Computed values

HfPd2Cu in Pmmn by r²SCAN => mean Bader atomic volume of hafnium 12.6 Å³, mean Bader atomic volume of palladium 17.8 Å³, mean Bader atomic volume of copper 13.1 Å³
SrHf4(PO4)6 in R-3 by r²SCAN => mean Bader atomic volume of strontium 19.1 Å³, mean Bader atomic volume of hafnium 9.9 Å³, mean Bader atomic volume of phosphorus 2.7 Å³, mean Bader atomic volume of oxygen 16.8 Å³
Sc3NiPd2 in P-3m1 by r²SCAN => mean Bader atomic volume of scandium 10.9 Å³, mean Bader atomic volume of nickel 20.9 Å³, mean Bader atomic volume of palladium 24.7 Å³
Nb5V in Cmmm by r²SCAN => mean Bader atomic volume of niobium 18.1 Å³, mean Bader atomic volume of vanadium 14.2 Å³
Y6GaAs2Se3 in C2/m by r²SCAN => mean Bader atomic volume of yttrium 16.1 Å³, mean Bader atomic volume of gallium 34.2 Å³, mean Bader atomic volume of arsenic 33.2 Å³, mean Bader atomic volume of selenium 32.8 Å³
Pd2AgTl in P4/mmm by r²SCAN => mean Bader atomic volume of palladium 17.2 Å³, mean Bader atomic volume of silver 16.3 Å³, mean Bader atomic volume of thallium 18.3 Å³
La2Cu2Al3 in C2/m by r²SCAN => mean Bader atomic volume of lanthanum 24.7 Å³, mean Bader atomic volume of copper 22.6 Å³, mean Bader atomic volume of aluminum 16.8 Å³
C8H5F in P21/c by r²SCAN+rVV10 => mean Bader atomic volume of carbon 12.1 Å³, mean Bader atomic volume of hydrogen 6.4 Å³, mean Bader atomic volume of fluorine 16.1 Å³